DFT results

[r2SCAN+rVV10] C4H6ClN3O5 (Pca21): formation energy per atom = -0.32 eV per atom
[r2SCAN+rVV10] CeI4O12 (P4_2/n, no. 86): formation energy per atom = -0.94 eV per atom
[r2SCAN+rVV10] SrCdBi2 (I4/mmm): formation energy per atom = -0.59 eV per atom
[r2SCAN] Cs4I2O9 (P6_3/mmc, no. 194): formation energy per atom = -1.11 eV per atom